DFT results

1. Cl-decorated bcc Mo Σ11(113)[11̄0] symmetric tilt GB, interstitial solute, areal density 3.04 nm⁻²: DFT (r2SCAN) (remark: the solute changed the boundary's structure) shortest Cl-Mo distance 2.33 Å, Bader charge of the Cl solute -0.90 e, expansion normal to the boundary, relative to the clean one 0.45 Å